According to PBE+D3(BJ), ordered W<sub>0.25</sub>Mo<sub>0.75</sub>S<sub>1.25</sub>Se<sub>0.75</sub> [Pm, #6] has a mean bond length at the Mo site for 6-fold coordination of 2.450 Å.
According to DFT (PBEsol), Mo2 O9 W1 [Cmmm, #65] has a mean bond length at the Mo site for 6-fold coordination of 1.896 Å.
According to rev-vdW-DF2, ordered MoPtS<sub>0.5</sub>Se<sub>2</sub>Te<sub>1.5</sub> [Pm, #6] has a mean bond length at the Mo site for 6-fold coordination of 2.639 Å and a mean bond length at the Pt site for 6-fold coordination of 2.609 Å.
According to PBE+D3(BJ), Mo1 Re1 S6 W1 [Cm, #8] has a mean bond length at the Mo site for 6-fold coordination of 2.406 Å and a mean bond length at the W site for 6-fold coordination of 2.409 Å.
According to DFT (PBE), Mo1 O8 Ru1 Sr4 [Cmmm, #65] has a mean bond length at the Mo site for 6-fold coordination of 1.963 Å.
At the PBE+D3(BJ) level, Mo1 Re1 S7 Se1 W2 [Pm, #6] shows a mean bond length at the Mo site for 6-fold coordination of 2.407 Å and a mean bond length at the Re site for 6-fold coordination of 2.437 Å.
At the PBE+D3(BJ) level, ordered MoS<sub>1.25</sub>Se<sub>0.75</sub> [Pm, #6] shows a mean bond length at the Mo site for 6-fold coordination of 2.448 Å.
According to DFT (r2SCAN), W2MoC3 [Cm] has a mean bond length at the Mo site for 6-fold coordination of 2.201 Å.